Simulation summary

Within DFT (r2SCAN), Ni solute atom in the [001]-tilt Σ5 (210) symmetric grain boundary of bcc Mo (1 solute atom per 0.89 nm²) (remark: only its sign was checked against measurements) is found to have a Rice-Wang ΔW$_{sep}$ per solute, most favorable free-surface site on either side of the fracture (< 0 embrittling) of -0.27 eV and a solute-induced change in work of separation, with the solute at its most stable site on either fracture surface of -0.05 J/m2.
S in place of Al at the Σ = 5 (310) symmetric tilt grain boundary (tilt axis [001]) in θ-CuAl$_{2}$ (1 solute atom per 0.91 nm²) was studied in RPBE (remark: not checked against measurements), where its solute-induced change in the work of separation per solute atom in the Rice-Wang model, solute staying where cleavage leaves it (negative = embrittling) equals -0.67 eV.